crystal; symmetry; functional; volume [Å^3/atom]
cubic ScPdCuGa; No. 216; DFT (r2SCAN); 15.3